First-principles data

compound & space group & system & theory & remark & result \\
\hline
Ba3 Fe2 Pb1 Se9 & No. 164 & - & DFT-LDA & - & electronic DOS in a window of about ±0.4 eV centered on the Fermi energy 0.802 states/eV per atom; spin polarization ratio near the Fermi energy -40.61 %; maximum local spin moment 2.384 Bohr magnetons \\
La2 Pd1 Si3 & No. 5 & - & SCAN & - & electronic DOS in a window of about ±0.4 eV centered on the Fermi energy 0.433 states/eV per atom \\
Ir1 Ru3 Sc4 & No. 229 & - & revTPSS & - & electronic DOS in a window of about ±0.4 eV centered on the Fermi energy 0.740 states/eV per atom \\
Sc3Co6ZnIn2 & C2/m & - & HISS+SOC & - & electronic DOS in a window of about ±0.4 eV centered on the Fermi energy 0.260 states/eV per atom \\
Al3 Ta1 Ti2 & No. 10 & - & TM & - & electronic DOS in a window of about ±0.4 eV centered on the Fermi energy 0.686 states/eV per atom \\
Ag1 Au1 Bi6 Sn4 & No. 1 & - & HISS & - & electronic DOS in a window of about ±0.4 eV centered on the Fermi energy 0.119 states/eV per atom; ΔE$_{mix}$ vs. Cc AgSn$_{2}$Bi$_{3}$ and Cc AuSn$_{2}$Bi$_{3}$ 0.712 meV atom⁻¹ \\
CaAuP & Amm2 & - & HISS & - & electronic DOS in a window of about ±0.4 eV centered on the Fermi energy 0.156 states/eV per atom \\
O3 Re1 & No. 123 & - & GGA-PBEsol & - & electronic DOS in a window of about ±0.4 eV centered on the Fermi energy 0.216 states/eV per atom; energy difference ΔE with respect to the Pm-3m phase -3.19 meV atom⁻¹ \\
Hf1 Pt2 S10 Ta2 & No. 12 & +0.75% biaxial strain in the (100) plane & DFT-LDA & - & electronic DOS in a window of about ±0.4 eV centered on the Fermi energy 0.310 states/eV per atom \\
Ni1 Pt1 Rh10 & No. 139 & - & rVV10 & - & electronic DOS in a window of about ±0.4 eV centered on the Fermi energy 1.488 states/eV per atom; spin polarization ratio near the Fermi energy -1.45 %; maximum local spin moment 0.447 Bohr magnetons \\
Ag1 Au1 La4 Mg6 & No. 42 & - & BEEF-vdW & - & electronic DOS in a window of about ±0.4 eV centered on the Fermi energy 0.936 states/eV per atom \\
B2 O4 Pd1 & No. 15 & on the lattice of ZnB2O4 & r²SCAN & doubtful & electronic DOS in a window of about ±0.4 eV centered on the Fermi energy 0.286 states/eV per atom \\
HfZrNb2V4Ge4 & I4mm & - & r²SCAN & - & electronic DOS in a window of about ±0.4 eV centered on the Fermi energy 0.457 states/eV per atom \\
Ag2 Ba1 Y1 & No. 123 & - & r²SCAN+SOC & - & electronic DOS in a window of about ±0.4 eV centered on the Fermi energy 0.784 states/eV per atom \\
C3 Ge2 Si2 Sn3 & No. 8 & - & r²SCAN+D3(BJ)-ATM & - & electronic DOS in a window of about ±0.4 eV centered on the Fermi energy 0.168 states/eV per atom \\
Co1 Cu4 & No. 12 & - & r²SCAN+SOC & - & electronic DOS in a window of about ±0.4 eV centered on the Fermi energy 0.410 states/eV per atom; maximum local spin moment 1.876 Bohr magnetons; maximum absolute site-resolved orbital moment m$_{orb}$ 0.076 Bohr magnetons \\